Calculations on the (100) face of CaIn$_3$Bi$_4$ (C2/m, monoclinic) (terminated by half a layer of Bi, with CaIn$_3$ beneath) with r2SCAN+rVV10 yield a tensile surface stress averaged over directions of 0.9 N/m.
With r2SCAN meta-GGA, we obtain for the (20-1) surface of Hg2Ge2AsP3 (C2) (ending in half a plane of P over Hg) a tensile surface stress averaged over directions of 1.5 N/m.
Calculations on the (001) face of MgB$_2$C$_2$ (Cmce, orthorhombic) (terminated by half a layer of Mg, with BC$_3$, B$_6$C$_2$ and BC$_3$ beneath) with r2SCAN meta-GGA yield a tensile surface stress averaged over directions of 0.9 N/m.
Calculations on the (103) surface of GdRu2Ge2 (I4/mmm) (ending in Ru over Ge) with r2SCAN meta-GGA yield a tensile surface stress averaged over directions of 0.8 N/m.
Calculations on the (101) face of MgBeS$_2$ (I-42d, tetragonal) (terminated by half a layer of S, with Mg beneath) with r2SCAN meta-GGA yield a tensile surface stress averaged over directions of 0.3 N/m.
Calculations on the (100) face of Cu2SmSn2 (P4/nmm, tetragonal) (Cu2SmSn2 termination above Cu2SmSn2) with r2SCAN meta-GGA yield a tensile surface stress averaged over directions of 2.1 N/m.
With r2SCAN meta-GGA, we obtain for the (001) face of GaLa3OS5 (Pnma, orthorhombic) (S termination above GaS) a tensile surface stress averaged over directions of 1.9 N/m.
With r2SCAN meta-GGA, we obtain for the (110) face of MoSi2-type Au$_2$Al (Au$_2$Al-terminated, with Au$_2$Al beneath) a tensile surface stress averaged over directions of 3.9 N/m.